compound & space group & method & result & expt. \\
\hline
CuLa4O7 & No. 12 & DFT (r2SCAN) & mean La Bader volume 18.3 Å^3; mean Cu Bader volume 12.5 Å^3; mean O Bader volume 13.8 Å^3 & - \\
ZnIr2Ti & No. 225 & DFT (r2SCAN) & N(EF) 0.076 per eV per atom & - \\
phosphorus (P) & No. 12 & r²SCAN+rVV10 & hole effective mass at 14° from the normal to the bc plane 1.0 m0; hole effective mass along b 2.1 m0; mh* (14° from c) 3.2 m0 & P (black phosphorus, Cmce): hole mass = 0.146 m_e (single crystal, cyclotron mass, field perpendicular to bc plane, 1.3-3.2 meV, cyclotron resonance) \\
Cu6Ba2As3 & No. 189 & DFT (r2SCAN) & mean Ba Bader volume 28.0 Å^3; mean Cu Bader volume 15.4 Å^3; mean As Bader volume 28.6 Å^3 & - \\